Computed values

DFT (r2SCAN) run on PaPtGa (P-62m, hexagonal) finished: D_calc = 13.86 g cm⁻³, energy above the lowest-energy combination of other phases = -60 meV per atom, cohesive energy = 5.89 eV per atom, total DOS at the Fermi energy = 0.86 per eV per atom
DFT (PBEsol) run on CsAcMgTe3 (Cmcm) finished: ΔEf = -1.25 eV per atom
DFT (PBE) run on niobium oxide dichloride (NbOCl₂) (C2/m, monoclinic) finished: calculated min. direct gap = 0.76 eV
DFT (r2SCAN) run on LiMgF₃ (R-3, rhombohedral) finished: shear elastic modulus = 35 GPa, modulus of elasticity in tension = 89 GPa
hybrid DFT (HSE06) run on RuSi4P4 (P1) finished: calculated min. direct gap = 2.42 eV
DFT (PBE) run on CsVI₃ (P6₃/mmc, hexagonal) finished: net spin moment = 0.00 μ_B/atom
DFT (r2SCAN) run on Tb₂CuGe₄O₁₂ (P-1, triclinic) finished: ΔEf = -2.29 eV per atom
DFT (r2SCAN) run on RbMn2P2H (I4mm) finished: net spin moment = 0.00 μ_B/atom